Computed values

r2SCAN gives B substituting for Si at the Σ3 (111)[1-10] symmetric tilt grain boundary in diamond-cubic Si (substituting on the most open Si site, charge -1, one solute atom per 1.16 nm²) (remark: not checked against measurements; no finite-size charge correction) a segregation energy from substitutional solution in bulk silicon (negative when the solute is bound) of 0.05 eV.